First-principles data

Crystal & Symmetry & System & Theory & Remark & Result \\
\hline
AlBNP & Pmm2 & -3% biaxial strain in the (010) plane, other dimensions held & CHGNet 0.3.0 (machine-learned potential) & doubtful: it relaxed to a cell whose proportions differ from the given one's by over 8% & elastic strain energy 16.85 meV per atom; mean biaxial stress (tension positive) -8.165 GPa \\
Ca$_2$Mg$_4$Te$_3$S$_3$ & C2/m & - & DSH & - & computed band gap E$_g$ 2.56 eV \\
Sr4ZnAl & P4/mmm & - & DFT-PBEsol & - & Voigt–Reuss–Hill shear modulus 14.73 GPa; aggregate Young's modulus Y (VRH) 35.64 GPa; elastic stiffness c11 41.57 GPa; elastic stiffness c12 10.79 GPa; elastic stiffness c13 12.48 GPa; elastic stiffness c33 30.67 GPa \\
ZnRh3 & P-6m2 & - & HSE03 & - & mean density of states in a window of roughly ±0.2 eV centred on E$_F$ 0.781 states/eV per atom; average Fermi velocity 4.479 10⁵ m/s \\
TaTi2Ru3 & P4/mmm & - & revTPSS & - & mean density of states in a window of roughly ±0.2 eV centred on E$_F$ 0.569 states/eV per atom \\
K$_2$HgSe & Fm$\bar{3}$m & - & DFT-r2SCAN & - & mean atomic volume 31.3 Å³ per atom \\
CaCo$_2$Si$_2$ & I4/mmm & - & rSCAN & - & mean atomic volume 14.7 Å³ per atom \\
AgCuHgGeTe$_4$ & I$\bar{4}$ & - & PET-OMat-S (machine-learned potential) & - & elastic stiffness c44 22.89 GPa; Poisson's ratio (Voigt–Reuss–Hill average) 0.331; speed of sound (longitudinal, polycrystalline) 3.159 km/s; aggregate shear-wave velocity V$_S$ 1.588 km/s; Debye temperature (elastic) 168.2 K \\